Computed values

compound & method & remark & result \\
\hline
Ti$_{2}$AlN(0001)/WC(10-10) interface, fit 4 & r2SCAN+rVV10 & - & work of separation 6.72 J/m^2; shortest interatomic distance across the interface 1.98 Å; work function of Ti$_{2}$AlN minus that of WC -0.527 eV \\
Pnma YF3(010) on Fm-3m ZrO2(110) & r2SCAN+rVV10 & - & work of separation 1.19 J/m^2; shortest interatomic distance across the interface 2.05 Å; interface dipole (ID) 0.888 eV \\
Fe$_{3}$Al$_{2}$Si$_{4}$(010)/Ti$_{5}$Se$_{4}$(100) interface & r2SCAN+rVV10 & - & work of separation 2.16 J/m^2; shortest interatomic distance across the interface 2.28 Å; work function of Fe$_{3}$Al$_{2}$Si$_{4}$ minus that of Ti$_{5}$Se$_{4}$ 0.694 eV \\
Ti$_{2}$AlC(0001)/NaI(100) interface & r2SCAN+rVV10 & this method failed a lab check: work of separation & work of separation 0.827 J/m^2 \\
Mo$_{2}$N(001)/Nb$_{2}$Se$_{9}$(001) interface & r2SCAN+rVV10 & this method failed a lab check: work of separation & work of separation 2.41 J/m^2 \\
Fm-3m BaO(100) on I41/a BaMoO4(001) & r2SCAN+rVV10 & - & work of separation 0.691 J/m^2; shortest interatomic distance across the interface 2.70 Å; interface dipole (ID) -1.40 eV \\
Ti$_{5}$Si$_{4}$(001)/Al(111) interface & r2SCAN+rVV10 & - & work of separation 2.83 J/m^2; shortest interatomic distance across the interface 2.48 Å; work function of Ti$_{5}$Si$_{4}$ minus that of Al -0.101 eV \\
double-layer NbSe$_{2}$ & r2SCAN+rVV10 & this method failed a lab check: work of separation & work of separation 0.376 J/m^2 \\
MgF$_{2}$(100) (rutile structure) with a TiAl(101) overlayer & r2SCAN+rVV10 & this method failed a lab check: a work of adhesion's change between two substrates & work of separation 0.480 J/m^2; adhesion work (no more than twice the surface energy of the metal) 0.483 J/m^2; θ$_{c}$ 140 deg \\
Nb$_{2}$AlC(0001)/Mg$_{4}$Ta$_{2}$O$_{9}$(0001) interface & r2SCAN+rVV10 & this method failed a lab check: work of separation & work of separation 2.55 J/m^2 \\
I4/mcm KN3(001) on Pm-3m BaSnO3(100) & r2SCAN+rVV10 & - & work of separation 0.769 J/m^2; shortest interatomic distance across the interface 2.35 Å; interface dipole (ID) 1.91 eV \\
RuAl(110)/PrMg$_{2}$(110) interface & r2SCAN+rVV10 & - & work of separation 3.07 J/m^2; shortest interatomic distance across the interface 2.59 Å; work function of RuAl minus that of PrMg$_{2}$ 1.58 eV \\
tetragonal ZrO$_{2}$(100)/FeAs$_{2}$(010) interface & r2SCAN+rVV10 & - & work of separation 0.391 J/m^2; shortest interatomic distance across the interface 1.82 Å; interface dipole (ID) -1.96 eV \\
ScSi(111)/SnSe$_{2}$(0001) interface & r2SCAN+rVV10 & this method failed a lab check: work of separation & work of separation 1.91 J/m^2 \\
Al(111)/ThRh$_{3}$(111) interface, fit 2 & r2SCAN+rVV10 & - & work of separation 4.23 J/m^2; shortest interatomic distance across the interface 2.48 Å; work function of Al minus that of ThRh$_{3}$ 0.244 eV \\
YMg(111)/YH$_{2}$(111) interface & r2SCAN+rVV10 & - & work of separation 1.22 J/m^2; shortest interatomic distance across the interface 2.14 Å; work function of YMg minus that of YH$_{2}$ -0.0507 eV \\